Computed values

amorphous In-Ga-O with In:Ga = 1:2, In atom (bonded to 6 O; 3.77 Å from the defect) at an O vacancy holding one H (charge +1; as H on metal; the missing O was bonded to 1 In and 3 Ga; nearest metals Ga at 2.1 Å, Ga at 2.1 Å, In at 2.2 Å, Ga at 2.4 Å and Ga at 3.2 Å); DFT-r2SCAN (remark: not checked against measurements; a learned potential made the glass; without the cell's charged background, about 0.2 eV higher per unit of positive charge; with the core hole its sign may differ); In 1s XPS binding energy shift (initial-state approximation) referenced to the mean of all In sites in the defect-free film 0.05 eV; initial-state In 1s core-level shift (CLS) from the same atom's binding energy in the pristine structure 0.12 eV
amorphous In-Ga-Zn oxide (In:Ga:Zn = 10:1:1), In atom (bonded to 5 O; to 4 O without the defect; 3.20 Å from the defect) at an O vacancy (charge +2; the missing O was bonded to 3 In; nearest metals In at 2.3 Å, In at 2.5 Å, In at 3.0 Å, In at 3.2 Å and In at 3.5 Å); DFT-r2SCAN (remark: not checked against measurements; a learned potential made the glass; without the cell's charged background, about 0.2 eV higher per unit of positive charge; with the core hole its sign may differ); In 1s XPS binding energy shift (initial-state approximation) referenced to the mean of all In sites in the defect-free film -0.17 eV; initial-state In 1s core-level shift (CLS) from the same atom's binding energy in the pristine structure -0.09 eV
amorphous In-Ga oxide (In:Ga = 1:1), In atom (bonded to 6 O; 3.06 Å from the defect) at interstitial H (charge -1; as H on metal; nearest metals Ga at 1.5 Å, In at 1.9 Å, In at 3.1 Å, Ga at 3.2 Å and Ga at 3.2 Å); DFT-r2SCAN (remark: not checked against measurements; a learned potential made the glass; usually not the lowest form at this charge; without the cell's charged background, about 0.2 eV higher per unit of positive charge; with the core hole its sign may differ); In 1s XPS binding energy shift (initial-state approximation) referenced to the mean of all In sites in the defect-free film -0.52 eV; initial-state In 1s core-level shift (CLS) from the same atom's binding energy in the pristine structure -0.65 eV
amorphous In-Ga-Zn oxide (In:Ga:Zn = 1:1:4), In atom (bonded to 5 O; 3.69 Å from the defect) at interstitial H (charge -1; as H on metal; nearest metals Zn at 1.6 Å, Zn at 2.0 Å, Zn at 2.5 Å, Zn at 2.7 Å and Zn at 3.1 Å); DFT-r2SCAN (remark: not checked against measurements; a learned potential made the glass; usually not the lowest form at this charge; without the cell's charged background, about 0.2 eV higher per unit of positive charge; with the core hole its sign may differ); In 1s XPS binding energy shift (initial-state approximation) referenced to the mean of all In sites in the defect-free film -0.23 eV; initial-state In 1s core-level shift (CLS) from the same atom's binding energy in the pristine structure -0.28 eV